[PBEsol] supported Cu_4 cluster on bare AlN(101̄0), lowest-energy structure found, unreacted with the surface (remark: the same calculation in r2SCAN+rVV10 missed its lab check; the flat form isn't level): per-atom dissociation energy of the supported cluster into isolated adatoms = 0.72 eV, reaction energy for cluster(N) → cluster(N−1) + isolated adatom, all adsorbed = 0.85 eV, per-atom energy with the bulk metal as zero = 0.96 eV, per-atom atomization energy of the supported cluster, to free atoms and the bare surface = 3.11 eV, energy required to break up into separate 2- and 2-atom clusters on the surface = 0.90 eV
[PBEsol] Ir3 supported on 4H-SiC(0001) with one H bonded to every surface Si atom, best structure found, including reacted configurations (remark: the same calculation in r2SCAN+rVV10 missed its lab check; it reacts with the surface, and a lower structure may well be missing): per-atom dissociation energy of the supported cluster into isolated adatoms = 0.75 eV, per-atom energy with the bulk metal as zero = 1.71 eV, per-atom atomization energy of the supported cluster, to free atoms and the bare surface = 6.67 eV
[r²SCAN+rVV10] a 6-atom Ir cluster on bare RuAl(110), lowest form found, unreacted with the surface (remark: this method missed its lab check; a larger cell may hold a lower, longer shape; the program warned about an electronic state; the slab's magnetism may be an artefact): per-atom dissociation energy of the supported cluster into isolated adatoms = 0.75 eV, reaction energy for cluster(N) → cluster(N−1) + isolated adatom, all adsorbed = 1.22 eV, per-atom energy with the bulk metal as zero = 0.77 eV, per-atom atomization energy of the supported cluster, to free atoms and the bare surface = 6.81 eV, energy required to break up into separate 4- and 2-atom clusters on the surface = 1.44 eV, energy required to break up into separate 3- and 3-atom clusters on the surface = 1.63 eV
[RPBE] 3-atom Ni cluster on bare NiSi(010), in the setting Pnma, whose b is the shortest axis, best structure found, including reacted configurations (remark: the same calculation in r2SCAN+rVV10 missed its lab check; may include a change of the surface itself; it reacts with the surface, and a lower structure may well be missing; the thin slab distorts; the surface is metastable, as it has a lower form): per-atom dissociation energy of the supported cluster into isolated adatoms = 0.07 eV, per-atom energy with the bulk metal as zero = -0.66 eV, per-atom atomization energy of the supported cluster, to free atoms and the bare surface = 4.79 eV
[r²SCAN+rVV10] Ag_5 on H-terminated Si(100)-(2×1), one H per dimer atom, lowest-energy structure found, unreacted with the surface (remark: this method missed its lab check): per-atom dissociation energy of the supported cluster into isolated adatoms = 0.67 eV, per-atom energy with the bulk metal as zero = 1.30 eV, per-atom atomization energy of the supported cluster, to free atoms and the bare surface = 1.87 eV, energy required to break up into separate 3- and 2-atom clusters on the surface = 1.23 eV
[r²SCAN+rVV10] Mo4 cluster adsorbed on clean alpha-Al₂O₃(0001), lowest-energy structure found, unreacted with the surface (remark: this method missed its lab check): per-atom dissociation energy of the supported cluster into isolated adatoms = 2.06 eV, reaction energy for cluster(N) → cluster(N−1) + isolated adatom, all adsorbed = 2.85 eV, per-atom energy with the bulk metal as zero = 2.65 eV, per-atom atomization energy of the supported cluster, to free atoms and the bare surface = 3.34 eV, energy required to break up into separate 2- and 2-atom clusters on the surface = 2.98 eV
[r²SCAN+rVV10] supported Mo_3 cluster on bare TaC(100), lowest-energy structure found, unreacted with the surface (remark: this method missed its lab check): per-atom dissociation energy of the supported cluster into isolated adatoms = 1.16 eV, reaction energy for cluster(N) → cluster(N−1) + isolated adatom, all adsorbed = 1.68 eV, per-atom energy with the bulk metal as zero = 1.83 eV, per-atom atomization energy of the supported cluster, to free atoms and the bare surface = 4.16 eV
[r²SCAN+rVV10] Al cluster with 2 atoms on Cu(100), lowest-energy structure found, unreacted with the surface (remark: this method missed its lab check): per-atom dissociation energy of the supported cluster into isolated adatoms = 0.07 eV, reaction energy for cluster(N) → cluster(N−1) + isolated adatom, all adsorbed = 0.15 eV, per-atom energy with the bulk metal as zero = -0.12 eV, per-atom atomization energy of the supported cluster, to free atoms and the bare surface = 3.86 eV
[PBEsol] 3-atom W nucleus on a substrate-free MoS₂ monolayer with one S vacancy for every 16 top S sites, lowest-energy structure found, unreacted with the surface (remark: the same calculation in r2SCAN+rVV10 missed its lab check; each separated part has a vacancy of its own; rests on an intact structure that is metastable against reacting with the surface; the flat form isn't level): per-atom dissociation energy of the supported cluster into isolated adatoms = 0.52 eV, reaction energy for cluster(N) → cluster(N−1) + isolated adatom, all adsorbed = 0.87 eV
[r²SCAN+rVV10] adsorbed magnesium cluster of 3 atoms on the clean Ti-terminated TiN(111) surface, lowest-energy structure found, unreacted with the surface (remark: this method missed its lab check; the slab's magnetism may be an artefact; a cluster changed between flat and heaped in this method; the heaped form may be barely stable, or a saddle): per-atom dissociation energy of the supported cluster into isolated adatoms = 0.06 eV, per-atom energy with the bulk metal as zero = -0.43 eV, per-atom atomization energy of the supported cluster, to free atoms and the bare surface = 2.25 eV
[PBEsol] a 6-atom Rh cluster on bare cubic TaN(100), distorted, lowest form found, unreacted with the surface (remark: the same calculation in r2SCAN+rVV10 missed its lab check; rests on an intact structure that is metastable against reacting with the surface; a soft, vacancy-free slab, unlike the real crystal): per-atom dissociation energy of the supported cluster into isolated adatoms = 0.50 eV, per-atom energy with the bulk metal as zero = 0.94 eV, per-atom atomization energy of the supported cluster, to free atoms and the bare surface = 5.74 eV, energy required to break up into separate 4- and 2-atom clusters on the surface = 1.12 eV, energy required to break up into separate 3- and 3-atom clusters on the surface = 1.20 eV
[rev-vdW-DF2] 5-atom molybdenum cluster supported on α-cristobalite SiO₂(101) with Si-H groups at a coverage of 4.9 nm⁻², lowest-energy structure found, unreacted with the surface (remark: the same calculation in r2SCAN+rVV10 missed its lab check; rests on an intact structure that is metastable against reacting with the surface): per-atom dissociation energy of the supported cluster into isolated adatoms = 3.40 eV, reaction energy for cluster(N) → cluster(N−1) + isolated adatom, all adsorbed = 4.84 eV, per-atom energy with the bulk metal as zero = 3.15 eV, per-atom atomization energy of the supported cluster, to free atoms and the bare surface = 3.61 eV
[RPBE] Ru cluster with 6 atoms on Mo(110), lowest-energy structure found, unreacted with the surface (remark: the same calculation in r2SCAN+rVV10 missed its lab check): per-atom dissociation energy of the supported cluster into isolated adatoms = 0.04 eV, reaction energy for cluster(N) → cluster(N−1) + isolated adatom, all adsorbed = -0.02 eV, per-atom energy with the bulk metal as zero = 0.17 eV, per-atom atomization energy of the supported cluster, to free atoms and the bare surface = 5.81 eV, energy required to break up into separate 4- and 2-atom clusters on the surface = 0.11 eV, energy required to break up into separate 3- and 3-atom clusters on the surface = 0.10 eV
[r²SCAN+rVV10] supported Au_6 cluster on bare GaN(101̄0), lowest-energy structure found, unreacted with the surface (remark: this method missed its lab check; a larger cell may hold a lower, longer shape): per-atom dissociation energy of the supported cluster into isolated adatoms = 0.81 eV, reaction energy for cluster(N) → cluster(N−1) + isolated adatom, all adsorbed = 0.94 eV, per-atom energy with the bulk metal as zero = 0.72 eV, per-atom atomization energy of the supported cluster, to free atoms and the bare surface = 3.10 eV, energy required to break up into separate 4- and 2-atom clusters on the surface = 0.70 eV, energy required to break up into separate 3- and 3-atom clusters on the surface = 1.07 eV
[RPBE] supported Rh_6 cluster on bare RuO₂(110), lowest-energy structure found, unreacted with the surface (remark: the same calculation in r2SCAN+rVV10 missed its lab check; the slab's magnetism may be an artefact): per-atom dissociation energy of the supported cluster into isolated adatoms = 1.13 eV, reaction energy for cluster(N) → cluster(N−1) + isolated adatom, all adsorbed = 0.58 eV, per-atom energy with the bulk metal as zero = 1.33 eV, per-atom atomization energy of the supported cluster, to free atoms and the bare surface = 3.65 eV, energy required to break up into separate 4- and 2-atom clusters on the surface = 1.70 eV, energy required to break up into separate 3- and 3-atom clusters on the surface = 2.02 eV
[PBEsol] cluster of 4 Ni atoms on a WSe₂ monolayer, lowest-energy structure found, unreacted with the surface (remark: the same calculation in r2SCAN+rVV10 missed its lab check; rests on an intact structure that is metastable against reacting with the surface): per-atom dissociation energy of the supported cluster into isolated adatoms = 0.11 eV, reaction energy for cluster(N) → cluster(N−1) + isolated adatom, all adsorbed = 0.16 eV, per-atom energy with the bulk metal as zero = 1.96 eV, per-atom atomization energy of the supported cluster, to free atoms and the bare surface = 3.50 eV, energy required to break up into separate 2- and 2-atom clusters on the surface = 0.58 eV
[r²SCAN+rVV10] supported Ni_6 cluster on bare MgO(100), lowest-energy structure found, unreacted with the surface (remark: this method missed its lab check): per-atom dissociation energy of the supported cluster into isolated adatoms = 1.52 eV, reaction energy for cluster(N) → cluster(N−1) + isolated adatom, all adsorbed = 1.96 eV, per-atom energy with the bulk metal as zero = 1.79 eV, per-atom atomization energy of the supported cluster, to free atoms and the bare surface = 3.06 eV, energy required to break up into separate 4- and 2-atom clusters on the surface = 2.60 eV, energy required to break up into separate 3- and 3-atom clusters on the surface = 2.82 eV
[rev-vdW-DF2] m-HfO₂(1̄11)-supported Ni_2 cluster (bare support), lowest-energy structure found, unreacted with the surface (remark: the same calculation in r2SCAN+rVV10 missed its lab check; rests on an intact structure that is metastable against reacting with the surface): per-atom dissociation energy of the supported cluster into isolated adatoms = 0.86 eV, reaction energy for cluster(N) → cluster(N−1) + isolated adatom, all adsorbed = 1.72 eV
[rev-vdW-DF2] Re_3 cluster on graphene, lowest-energy structure found, unreacted with the surface (remark: the same calculation in r2SCAN+rVV10 missed its lab check): per-atom dissociation energy of the supported cluster into isolated adatoms = 3.24 eV, reaction energy for cluster(N) → cluster(N−1) + isolated adatom, all adsorbed = 4.32 eV, per-atom energy with the bulk metal as zero = 4.64 eV, per-atom atomization energy of the supported cluster, to free atoms and the bare surface = 3.44 eV
[PBEsol] Zn cluster with 5 atoms on Ru(0001), lowest-energy structure found, unreacted with the surface (remark: the same calculation in r2SCAN+rVV10 missed its lab check; a larger cell may hold a lower, longer shape): per-atom dissociation energy of the supported cluster into isolated adatoms = 0.11 eV, reaction energy for cluster(N) → cluster(N−1) + isolated adatom, all adsorbed = 0.30 eV, per-atom energy with the bulk metal as zero = -0.50 eV, per-atom atomization energy of the supported cluster, to free atoms and the bare surface = 2.08 eV, energy required to break up into separate 3- and 2-atom clusters on the surface = 0.36 eV
[r²SCAN+rVV10] adsorbed Rh cluster of size n = 3 on Rh(111), lowest-energy structure found, unreacted with the surface (remark: this method missed its lab check; the slab's magnetism may be an artefact): per-atom dissociation energy of the supported cluster into isolated adatoms = 0.58 eV, reaction energy for cluster(N) → cluster(N−1) + isolated adatom, all adsorbed = 1.09 eV, per-atom energy with the bulk metal as zero = 1.04 eV, per-atom atomization energy of the supported cluster, to free atoms and the bare surface = 4.75 eV
[RPBE] Ta_4 cluster on uncovered β-Mo₂N(001), lowest-energy structure found, unreacted with the surface (remark: the same calculation in r2SCAN+rVV10 missed its lab check; rests on an intact structure that is metastable against reacting with the surface): per-atom dissociation energy of the supported cluster into isolated adatoms = 0.80 eV, reaction energy for cluster(N) → cluster(N−1) + isolated adatom, all adsorbed = 1.62 eV, per-atom energy with the bulk metal as zero = 1.28 eV, per-atom atomization energy of the supported cluster, to free atoms and the bare surface = 6.20 eV, energy required to break up into separate 2- and 2-atom clusters on the surface = 2.08 eV
[r²SCAN+rVV10] a 2-atom Mo cluster on bare Si0.5Ge0.5(100), with buckled dimers (p(2×2)), lowest form found, unreacted with the surface (remark: this method missed its lab check; may include a change of the surface itself; an atom lies within the surface; rests on an intact structure that is metastable against reacting with the surface): per-atom dissociation energy of the supported cluster into isolated adatoms = 0.48 eV, reaction energy for cluster(N) → cluster(N−1) + isolated adatom, all adsorbed = 0.95 eV
[r²SCAN+rVV10] a 5-atom W cluster on bare WC(0001), ending in W, lowest form found, unreacted with the surface (remark: this method missed its lab check): per-atom dissociation energy of the supported cluster into isolated adatoms = 0.67 eV, per-atom energy with the bulk metal as zero = 1.55 eV, per-atom atomization energy of the supported cluster, to free atoms and the bare surface = 6.80 eV, energy required to break up into separate 3- and 2-atom clusters on the surface = 1.82 eV